[r2SCAN+D4] SrAg₂SiTe₄ in I222: volume = 30.4 Å³/atom
[LDA] Pb₄SSe₂Te in P4̄m2 (remark: doubtful: it includes the strain energy of another functional's geometry): energy of formation = -0.19 eV/atom
[LDA] Mg₄Pb in P3̄m1: density of states within about 0.2 eV of the Fermi level = 0.396 states/eV per atom
[vdW-DF-C09] HfLi₄Zn in F4̄3m: density of states within about 0.2 eV of the Fermi level = 0.371 states/eV per atom